Simulation summary

trigonal Nb3WAl2C2 in P3m1, no. 156 by mBEEF → average DOS within approximately ±0.4 eV of the Fermi level 0.366 states/eV per atom
tetragonal Ag2Bi2O2SSe in P4mm, no. 99, Pb_Bi (site 2 of 2), 1 in 8 by r²SCAN+D3(BJ) → cell parameter a 3.961 Å, lattice parameter c 9.326 Å, average bond length at the dopant site (4 nearest neighbors) 2.522 Å, lattice volume change on a per-atom basis 1.047 %
Rb2CaThSe4 in P2/m, neutral Th interstitial, 32-atom cell by r²SCAN+rVV10 (remark: doubtful: the moment doesn't fit the electron count, so bands are partly filled on this k-mesh) → theoretical largest Eg near the Fermi energy 2.027 eV, theoretical electronic gap between occupied and empty levels 0.000 eV
hexagonal ZrRhGa in P-62m, no. 189 by r2SCAN → average DOS within approximately ±0.2 eV of the Fermi level 0.567 states/eV per atom
tetragonal RhCo2Ni2Al5 (110) in P4/mmm, no. 123, 4.0 Å film by PBEsol → surface energy γ 2.19 J m⁻²
trigonal Sc3Ni8In in P3m1, no. 156, V_Ni^{0} (site 1 of 4), 36-atom cell by vdW-DF3-opt1 → average DOS within approximately ±0.4 eV of the Fermi level 0.814 states/eV per atom
tetragonal ordered AgGa0.5Al0.5Se2 in I-4, no. 82, Zn_Al, 1 in 4 by r2SCAN → energy of substitution 1.59 eV
tetragonal Ta3W4 (101) in I4/mmm, no. 139, 9.5 Å film by HSE12 → theoretical E_gap 0.00 eV
cubic YCu6O8 in Fm-3m, no. 225, V_Y^{0}, 60-atom cell by BEEF-vdW → average DOS within approximately ±0.4 eV of the Fermi level 0.520 states/eV per atom
tetragonal Ba3Rh4Sn4 in I-42m, no. 121 by PBEsol → average DOS within approximately ±0.4 eV of the Fermi level 0.553 states/eV per atom
orthorhombic ScCuSnS3 in Cmc2_1, no. 36 by MACE-MPA-0 (machine-learned potential) → atomic volume 20.8 Å^3/atom
orthorhombic TaNb2 in Cmmm, no. 65, Ta_Nb^{0} (next to 8 Nb), 24-atom cell, Ta-rich by PET-OMAD-S (machine-learned potential) → ΔEf 0.01 eV
rhombohedral Mg3Y4Bi (11-20) in R-3m, no. 166, 10.6 Å film by r²SCAN+SOC (remark: doubtful: it includes the strain energy of another functional's geometry) → surface energy γ 0.88 J m⁻²
tetragonal Mg2Pt (101) in I4/mcm, no. 140, 14.7 Å film by LDA (remark: doubtful) → average DOS within approximately ±0.2 eV of the Fermi level 0.368 states/eV per atom
tetragonal ordered InAs0.25Sb0.75 in I-42m, no. 121 by MACE-MPA-0 (machine-learned potential) → shear modulus (VRH average) 17.59 GPa, Hill-averaged Young's modulus 46.37 GPa, C11 55.49 GPa, C12 35.96 GPa, C13 35.95 GPa, C33 56.02 GPa
tetragonal BeHg3S4 (100) in I-42m, no. 121, 8.4 Å film by N12 → theoretical lowest direct band-gap energy E_dir 1.029 eV
WMoTe4 in Cmm2, sheet, 2 layers by MS1 → VBM depth below vacuum 4.87 eV
rhombohedral CoI3 in R-3, no. 148, freestanding sheet, 1 layer by HSE06 → theoretical lowest direct band-gap energy E_dir 1.881 eV
hexagonal Ti4AuAsN2 (11-20) in P-6m2, no. 187, 4.6 Å film by r2SCAN → average DOS within approximately ±0.2 eV of the Fermi level 0.549 states/eV per atom
Au4Cu in I4/mmm by SOGGA (remark: doubtful: it includes the strain energy of another functional's geometry) → ΔEf -0.01 eV per atom
A15 Mo3Ge in Pm-3n, no. 223, Nb_Ge, 1 in 8 by PBEsol → average DOS within approximately ±0.4 eV of the Fermi level 0.564 states/eV per atom
tetragonal Mg2NbPd3 (101) in P4/mmm, no. 123, 14.1 Å film by PET-OMat-S (machine-learned potential) → surface energy γ 1.49 J m⁻²
rhombohedral MgScAu4Al2 in R-3m, no. 166, V_Au^{0} (next to 4 Al, 6 Au, 1 Mg and 3 Sc), 32-atom cell by r2SCAN → average outward displacement of the defect's nearest neighbors -0.068 Å, largest host-atom relaxation distance 0.326 Å
monoclinic ZrSnS2Se2 in C2/m, no. 12, freestanding sheet, 1 layer by HSE06+D3 → theoretical E_gap 0.70 eV
monoclinic SbAsTe3 in C2/m, no. 12, S_Sb, 1 in 6 by LDA → theoretical electronic gap between occupied and empty levels 0.000 eV
tetragonal V4Fe3Co in P4/mmm, no. 123, Vac_Co^{0}, 32-atom cell, from the pure elements by PBEsol → ΔEf 1.55 eV
monoclinic Y6AsBi5 in C2/m, no. 12 by r2SCAN → Bi–neighbour distance averaged over the 6 closest atoms 3.147 Å
orthorhombic GaAl2As2Sb (010) in Imm2, no. 44, 12.4 Å film by r²SCAN+D3(BJ)-ATM → EA 4.00 eV
hexagonal ordered Hf2CSi0.5Ge0.5 (11-20) in P-6m2, no. 187, 8.1 Å film by r2SCAN → theoretical E_gap 0.00 eV
tetragonal Ti2Al5 in I4/mmm, no. 139, V_Ti^{0}, 35-atom cell by TPSS → average DOS within approximately ±0.4 eV of the Fermi level 0.662 states/eV per atom
trigonal Ba6Pt2Au (10-10) in P-31m, no. 162, 20.5 Å film by r²SCAN+rVV10+SOC → E_vac − EF 2.36 eV
cubic Cr2CoGe in F-43m, no. 216 by MACE-MPA-0 (machine-learned potential) → ΔEf -0.03 eV per atom